First-principles data

compound & system & theory & remark & result \\
\hline
formation of Ti(CH$_3$)Cl$_2$* and an adsorbed chlorine atom from Ti(CH$_3$)Cl$_3$* on silicon-terminated C49-type TiSi$_2$(021) (Miller indices for a < c < b) & - & optB88-vdW//rev-vdW-DF2 & this method puts whole depositions too far uphill; the surface itself rearranges & reaction energy with each species adsorbed separately -1.28 eV \\
CH$_2$CCHC* → CH$_2$C* + CHC* on Si-terminated PtSi(011) (b < a < c) & - & RPBE//rev-vdW-DF2 & not checked against measurements; the surface itself rearranges & reaction energy with each species adsorbed separately 0.66 eV \\
amorphous SiO$_2$ with 4.1×10¹⁴ OH/cm² & reaction [CH3O3S]* + HfCl4 → Cl* + [CH3O3S]HfCl3 at a full inhibitor layer of methanesulfonic acid (bound by MeSO3H + OH* → CH3SO3* + H2O; 3.4 per nm²), less one molecule per cell,, 1.45 nm² cell & ωB97M-V//r2SCAN+rVV10 & not checked against measurements; one patch of a glass that a learned potential made; the separated products may be too high; the slab has a lower form & energy of the separated products relative to the separated reactants 0.26 eV \\
dissociation of adsorbed CH$_3$CO into adsorbed CH$_2$CO and H on Mo(110) & - & optB88-vdW//rev-vdW-DF2 & not checked against measurements & reaction energy with each species adsorbed separately -0.20 eV \\
phosphosilicate glass with one P to eight Si (modelled as Si32P4O74) & reaction P-O + HCl → P-Cl + H-O of one molecule with one P-O bond, at one 1.58 Å bond picked for a low product, with the attacked P bonded to 4 O, and the leaving O to 1 P and 1 Si at an angle of 143° to the bond & rev-vdW-DF2 on r2SCAN+rVV10 geometries & the same calculation in r2SCAN+rVV10 missed its lab check on reaction energies; the glass is a bond-switching model & ΔE$_{rxn}$ (vs. free molecule + empty glass, negative = favourable) -0.25 eV \\
clean TiN(100) & reaction IiPr → C9H15N2* + H* (by C-H scission, on the surface's metal atoms; IiPr = 1,3-diisopropylimidazol-2-ylidene), 1.16 nm² cell & RPBE//r2SCAN+rVV10 & not checked against measurements & reaction energy to the adsorbed products, relative to the separated reactants 0.75 eV \\
the reaction CO* → C* + O* on Ru(10-11) & - & rev-vdW-DF2 & not checked against measurements & reaction energy with each species adsorbed separately -0.78 eV \\
dissociation of adsorbed CH$_3$NCH$_2$ into adsorbed CH$_2$NCH$_2$ and H on the Hf/N-terminated HfN(100) surface & - & optB88-vdW//rev-vdW-DF2 & not checked against measurements; the program warned about an electronic state & reaction energy with each species adsorbed separately 0.27 eV \\